First-principles data

At the r2SCAN+U and HSE06 level, CeOCl (space group P4/nmm, tetragonal) shows a static k value of 15.6.
According to r2SCAN meta-GGA, Ba2CaB2S6 (space group C2/m) has a one-dimensional rms displacement of Ba atoms at 298 K of 0.121 Å, a one-dimensional rms displacement of Ca atoms at 298 K of 0.113 Å, a one-dimensional rms displacement of B atoms at 298 K of 0.103 Å and a one-dimensional rms displacement of S atoms at 298 K of 0.124 Å.
At the r2SCAN and PBEsol+U level, spinel MnSc2Se4 shows an optical permittivity ε_opt of 8.40, an ionic dielectric constant of 7.92, a RI of 2.90, a birefringence magnitude of 0.000, a normal-incidence reflectance below the band gap of 0.237 and an α_el of 29.2 Å³ per formula unit.
According to r2SCAN meta-GGA, Th2Tl (space group I4/mcm, tetragonal) has a ħω_p of 3.4 eV, a r.m.s. band velocity at the Fermi level of 0.43 ×10⁶ m/s, a density of states at the Fermi level for both spins of 0.75 per eV per atom, a λ_ep of 0.44, a transport electron-phonon coupling constant of 0.42 and a phonon energy at 50% of the integrated transport EPC strength λ_tr of 7.1 meV.